DFT results

[DFT-r2SCAN] Cd2CuSc3Si2Zn in Amm2: density = 5.638 g/cm³, mean distance to the nearest neighbour = 2.632 Å, lattice constant a = 4.079 Å, lattice constant b = 11.77 Å, lattice constant c = 6.685 Å, mean distance from Zn to its 12 nearest neighbours = 2.879 Å
[DFT-HSE06] As2Ge2Mg2PSb in C2: density = 4.061 g/cm³, mean distance to the nearest neighbour = 2.448 Å, lattice constant a = 12.58 Å, lattice constant b = 6.009 Å, lattice constant c = 6.038 Å, β of the conventional cell = 117.2 °
[DFT-r2SCAN] As4Ba4Mn3N2Ni in P1 (remark: doubtful): density = 5.720 g/cm³, mean distance to the nearest neighbour = 2.343 Å, lattice constant a = 6.381 Å, lattice constant b = 6.908 Å, lattice constant c = 8.407 Å, mean distance from Ni to its nearest neighbour = 1.827 Å
[DFT-PBEsol] Ga2Li2SeTe3 in C2: density = 4.595 g/cm³, mean distance to the nearest neighbour = 2.531 Å, lattice constant a = 12.92 Å, lattice constant b = 6.283 Å, lattice constant c = 6.154 Å, β of the conventional cell = 117.1 °
[DFT-PBEsol] FeCuSb2O6 in R3: density = 5.787 g/cm³, mean distance to the nearest neighbour = 1.990 Å, lattice constant a = 5.258 Å, lattice constant c = 16.50 Å, mean distance from Sb to its 3 nearest neighbours = 2.035 Å
[DFT-r2SCAN] AgAu3CaP2 in Amm2: density = 10.00 g/cm³, mean distance to the nearest neighbour = 2.516 Å, lattice constant a = 4.139 Å, lattice constant b = 11.63 Å, lattice constant c = 11.05 Å, mean distance from Ag to its 9 nearest neighbours = 2.853 Å
[DFT-r2SCAN] Cd2Hg3S2Se3 in Cm: density = 6.709 g/cm³, mean distance to the nearest neighbour = 2.599 Å, lattice constant a = 14.23 Å, lattice constant b = 4.296 Å, lattice constant c = 10.50 Å, β of the conventional cell = 119.6 °
[DFT-r2SCAN] O6TeW in R-3: density = 6.960 g/cm³, mean distance from Te to its 6 nearest neighbours = 1.900 Å, mean distance from W to its 6 nearest neighbours = 1.905 Å
[DFT-r2SCAN] Bi7Hf4Sb in I-42m: density = 11.94 g/cm³, mean distance to the nearest neighbour = 3.085 Å, lattice constant a = 6.058 Å, lattice constant c = 17.42 Å, mean distance from Sb to its 5 nearest neighbours = 3.046 Å, mean distance from Bi to its 5 nearest neighbours = 3.120 Å
[DFT-r2SCAN] Sc6Te5 in C2/m: density = 5.298 g/cm³, mean distance to the nearest neighbour = 2.915 Å, lattice constant a = 7.030 Å, lattice constant b = 12.20 Å, lattice constant c = 7.066 Å, β of the conventional cell = 110.2 °
[r2SCAN+D3(BJ)] SbAs in Imm2: density = 6.431 g/cm³, mean distance to the nearest neighbour = 2.685 Å, mean distance from Sb to its 6 nearest neighbours = 2.960 Å, mean distance from As to its 6 nearest neighbours = 2.960 Å [measured: SbAs (allemontite, R-3m): density 6 g/cm³]
[DFT-HSE06] BiCaO6Sb in P312: density = 6.106 g/cm³, mean distance to the nearest neighbour = 2.053 Å, lattice constant a = 5.384 Å, lattice constant c = 5.056 Å, mean distance from Bi to its 6 nearest neighbours = 2.092 Å, mean distance from Sb to its 6 nearest neighbours = 1.994 Å